r2SCAN predicts that Nb4Pd8TlInGa2 (Fmmm) has a mean interatomic distance between thallium and its 12 nearest neighbouring atoms of 2.851 Å.